Within LAK, P substituting for S (site 2 of 5) in MgCd4S5 in Cm (1 in 15) is found to have a maximum local spin moment of 0.309 Bohr magnetons. Within GGA-PBEsol, the point defect Pt_Hf (4-fold site) in Hf3 Si2 in P4/mbm (sublattice concentration 1/24) is found to have a density of states within about 0.4 eV of the Fermi energy of 0.628 states/eV per atom. Within GGA-PBEsol, Mg1 Rh1 Ru1 Zr1 in F-43m is found to have a frequency of the lowest Γ-point optical mode (negative values denote imaginary frequencies) of 167.7 cm-1. The (010) surface plane of Mn1 Mo2 V6 in C2/m (t_film = 6.4 Å) was studied in r²SCAN, where its electron work function equals 4.89 eV. Within SCAN, the point defect Mg_Ca in Ca2 Pt1 Rh3 in R-3m (sublattice concentration 1/8) (remark: doubtful: it includes the strain energy of another functional's geometry) is found to have a substitution energy E_sub of 0.74 eV. C2 N3 Nb4 V1 in Amm2 was studied in r2SCAN+SOC, where its density of states within about 0.4 eV of the Fermi energy equals 0.492 states/eV per atom. Within GGA-PBEsol, the (11-20) surface plane of Ag1 Al4 Ni3 in R3m (t_film = 6.8 Å) is found to have a surface energy σ of 1.35 J/m^2. Within HSEsol, the neutral point defect Fe_Ti in Al3 Fe1 Si2 Ti3 in P31m (27-site supercell) (remark: doubtful) is found to have a net μ_spin per cell of 2.493 Bohr magnetons. Zr substituting for Ti in TiCuAl5 in R3m (1 in 4) was studied in r²SCAN (remark: doubtful: it includes the strain energy of another functional's geometry), where its substitution energy E_sub equals 0.20 eV. Within GGA-PBEsol, the (10-10) surface plane of Bi2 Sb1 Te1 in R-3m (t_film = 5.3 Å) is found to have a mean distance to the closest neighbouring atom of 2.908 angstrom, a slab thickness between the outermost nuclei of 3.260 angstrom and a minimum interatomic distance of 2.850 angstrom. Within HSE06, TiNbSi4 in C2/m is found to have a calculated energy gap of 0.00 eV. Within r2SCAN+D3(BJ)-ATM, the (110) surface plane of Hf1 O4 W1 in I41md (t_film = 9.6 Å) is found to have an ionisation energy of 4.35 eV. The (11-20) surface of Ge5SSe3Te in R3m (5.9 Å film) was studied in GGA-PBEsol, where its calculated energy gap equals 0.54 eV. The (10-10) surface of rhombohedral BaBiO3 in R-3 (3.6 Å film) was studied in AM05, where its E_vac − E_CBM equals 3.57 eV. The (110) surface of YScAuAg in F-43m (9.8 Å film) was studied in PET-MAD-S 1.6 (machine-learned potential), where its surface energy σ equals 1.09 J/m^2. Within r2SCAN+SOC, the point defect W_Hf (site 2 of 4) in C8 Hf7 Ti1 in R-3m (sublattice concentration 1/21) is found to have a density of states within about 0.4 eV of the Fermi energy of 0.160 states/eV per atom. Within HSE06, Pb substituting for Bi in a sheet of AlBiSe (1 in 12) (remark: doubtful) is found to have an electron work function of 4.05 eV. Within optB86b-vdW, the point defect Sb_Si in Ge1 Hf1 N4 Si1 in I212121 (sublattice concentration 1/4) (remark: doubtful: it includes the strain energy of another functional's geometry) is found to have a substitution energy E_sub of 5.74 eV. Within GGA-PBEsol, the (010) surface of HfPdSb in Pnma (8.7 Å film) is found to have an electron work function of 4.20 eV. Within HSE06, the point defect Si_Al (site 1 of 4) in Ag5 Al7 Cu2 in P-6m2 (with 3.57% silicon) (remark: doubtful: differences from other cells or methods may come from unequal k-meshes, smearings or other settings) is found to have a density of states within about 0.4 eV of the Fermi energy of 0.213 states/eV per atom. Within r²SCAN, the neutral point defect In_Ni (site 1 of 2) in Co3 In2 Ni3 in Amm2 (32-atom supercell, referenced to the pure elements) is found to have an E_form of 0.77 eV. A thin (110)-oriented layer of Co2 Ir3 W1 (roughly 8 angstroms thick, using the ordered phase's crystallographic axes, outermost cobalt atoms replaced by copper) was studied in HISS (remark: doubtful: the run may have ended in a false, metastable or unconverged electronic or spin state), where its electron work function equals 4.79 eV. The (110) surface plane of Fe2 Pd1 Ti3 in P4/mmm (t_film = 4.1 Å) was studied in r2SCAN+rVV10, where its electron work function equals 4.30 eV. Within HSE12s, the neutral point defect Vac_Yb in P1 Yb1 in Fm-3m (32-site supercell) is found to have a density of states within about 0.4 eV of the Fermi energy of 0.940 states/eV per atom.